Computed values

When BaY2Se4 (space group Cmcm, No. 63) is calculated with r2SCAN and r2SCAN+rVV10, the optical permittivity ε_opt is 6.26, the ionic permittivity is 9.78, the refractive index is 2.50, the Δn is 0.046, the reflectivity below the band gap is 0.184 and the electronic polarisability is 30.7 Å³ per formula unit. When RbNaO (space group P4/nmm, No. 129) is calculated with DFT-r2SCAN, the optical permittivity ε_opt is 3.11, the ionic permittivity is 8.77, the refractive index is 1.76, the Δn is 0.024, the reflectivity below the band gap is 0.076 and the electronic polarisability is 5.26 Å³ per formula unit. We ran DFT-HSE06 on double perovskite Sr2GdSbO6 and found that its optical permittivity ε_opt is 3.63, its refractive index is 1.90, its Δn is 0.008, its reflectivity below the band gap is 0.097 and its electronic polarisability is 16.0 Å³ per formula unit. We ran DFT-HSE06 on anhydrite (calcium sulfate) and found that its optical permittivity ε_opt is 2.52, its refractive index is 1.59, its Δn is 0.052, its reflectivity below the band gap is 0.051 and its electronic polarisability is 6.10 Å³ per formula unit. When it is measured, the electronic permittivity is 2.5 (anhydrite, polycrystal, at optical frequencies), the refractive index is 1.59 (anhydrite, powder, pigment, mean index) and the size of the birefringence is 0.044 (anhydrite, at 589 nm, gamma minus alpha). We ran DFT-r2SCAN on SrPd2S4 (space group P2_1/m, No. 11) and found that its optical permittivity ε_opt is 9.23, its ionic permittivity is 8.78, its refractive index is 3.04, its Δn is 0.378, its reflectivity below the band gap is 0.255 and its electronic polarisability is 26.0 Å³ per formula unit. When ThO2 (space group Fm-3m) is calculated with DFT-HSE06, the optical permittivity ε_opt is 4.27, the refractive index is 2.07, the Δn is 0.000, the reflectivity below the band gap is 0.121 and the electronic polarisability is 5.47 Å³ per formula unit. As measured, it has an electronic permittivity of 4.3 (square of refractive index above lattice frequencies) and a refractive index of 2.1113 (at 589 nm). We ran DFT-HSE06 on MnFe3O5 (space group Cmcm) and found that its optical permittivity ε_opt is 6.08, its refractive index is 2.47, its Δn is 0.186, its reflectivity below the band gap is 0.179 and its electronic polarisability is 13.8 Å³ per formula unit. When MgZnO2 (space group I-42d, No. 122) is calculated with DFT-r2SCAN, the optical permittivity ε_opt is 3.43, the ionic permittivity is 3.55, the refractive index is 1.85, the Δn is 0.012, the reflectivity below the band gap is 0.089 and the electronic polarisability is 5.04 Å³ per formula unit. We ran DFT-r2SCAN on Ca2GaNbO6 (space group C2/m, No. 12) and found that its optical permittivity ε_opt is 4.42, its ionic permittivity is 29.8, its refractive index is 2.10, its Δn is 0.018, its reflectivity below the band gap is 0.126 and its electronic polarisability is 14.7 Å³ per formula unit. When CaNiO3 (space group P63/mmc) is calculated with r2SCAN+U (remark: has imaginary modes), the optical permittivity ε_opt is 6.11, the refractive index is 2.47, the Δn is 0.655, the reflectivity below the band gap is 0.180, the electronic polarisability is 8.20 Å³ per formula unit and the largest ω_LO among the polar modes is 696 cm-1. When Sr3Ca5Te8 (space group R-3m) is calculated with DFT-HSE06, the optical permittivity ε_opt is 5.58, the refractive index is 2.36, the Δn is 0.002, the reflectivity below the band gap is 0.164 and the electronic polarisability is 78.1 Å³ per formula unit. When La3WO7 (space group P2_1/m, No. 11) is calculated with DFT-HSE06, the optical permittivity ε_opt is 4.63, the refractive index is 2.15, the Δn is 0.156, the reflectivity below the band gap is 0.134 and the electronic polarisability is 21.4 Å³ per formula unit. We ran DFT-HSE06 on LiScAs2O7 (space group C2, No. 5) and found that its optical permittivity ε_opt is 3.05, its refractive index is 1.75, its Δn is 0.016, its reflectivity below the band gap is 0.074 and its electronic polarisability is 13.3 Å³ per formula unit. When double perovskite Ba2CaTeO6 is calculated with DFT-HSE06, the optical permittivity ε_opt is 3.55, the refractive index is 1.88, the Δn is 0.000, the reflectivity below the band gap is 0.094 and the electronic polarisability is 16.3 Å³ per formula unit. When Ag2CrF5 (space group Immm) is calculated with r2SCAN+U and HSE06, the optical permittivity ε_opt is 2.74, the ionic permittivity is 4.09, the refractive index is 1.65, the Δn is 0.044, the reflectivity below the band gap is 0.061 and the electronic polarisability is 9.51 Å³ per formula unit. We ran DFT-HSE06 on Hf3GeO8 (space group I-42m, No. 121) and found that its optical permittivity ε_opt is 4.27, its refractive index is 2.07, its Δn is 0.067, its reflectivity below the band gap is 0.121 and its electronic polarisability is 16.2 Å³ per formula unit. We ran DFT-HSE06 on BiPO4 (bismuth phosphate) (space group P2_1/m, No. 11) and found that its optical permittivity ε_opt is 3.65, its refractive index is 1.91, its Δn is 0.119, its reflectivity below the band gap is 0.098 and its electronic polarisability is 9.12 Å³ per formula unit. We ran DFT-HSE06 on CaMo2O4 (space group Pmmn, No. 59) and found that its optical permittivity ε_opt is 5.22, its refractive index is 2.28, its Δn is 0.585, its reflectivity below the band gap is 0.153 and its electronic polarisability is 13.1 Å³ per formula unit. When CsAl(NH2)4 (space group P4/n) is calculated with r2SCAN and r2SCAN+rVV10, the optical permittivity ε_opt is 2.81, the ionic permittivity is 5.94, the refractive index is 1.68, the Δn is 0.036, the reflectivity below the band gap is 0.064 and the electronic polarisability is 12.8 Å³ per formula unit. When SrLaZnRuO6 (space group Pc, No. 7) is calculated with r2SCAN and HSE06, the optical permittivity ε_opt is 5.31, the ionic permittivity is 20.3, the refractive index is 2.31, the Δn is 0.024, the reflectivity below the band gap is 0.156 and the electronic polarisability is 17.4 Å³ per formula unit. When AgAu2F12 (space group P-1, No. 2) is calculated with r2SCAN+rVV10 and HSE06, the optical permittivity ε_opt is 3.05, the ionic permittivity is 1.10, the refractive index is 1.75, the Δn is 0.110, the reflectivity below the band gap is 0.074 and the electronic polarisability is 19.7 Å³ per formula unit. When Na2H2P2O6·6H2O (space group C2/c, No. 15) is calculated with r2SCAN and r2SCAN+rVV10, the optical permittivity ε_opt is 2.30, the ionic permittivity is 2.43, the refractive index is 1.52, the Δn is 0.017, the reflectivity below the band gap is 0.042 and the electronic polarisability is 19.2 Å³ per formula unit. Experimentally, Na2H2P2O6(H2O)6 (phase not stated) has a refractive index of 1.5006 (single crystal, at 671 nm, greatest principal value). We ran DFT-HSE06 on CaPO3 (space group P2_1/c, No. 14) and found that its optical permittivity ε_opt is 2.48, its refractive index is 1.57, its Δn is 0.086, its reflectivity below the band gap is 0.050 and its electronic polarisability is 6.05 Å³ per formula unit. When KNiP3O9 (space group R3, No. 146) is calculated with DFT-HSE06, the optical permittivity ε_opt is 2.30, the refractive index is 1.52, the Δn is 0.002, the reflectivity below the band gap is 0.042 and the electronic polarisability is 14.9 Å³ per formula unit.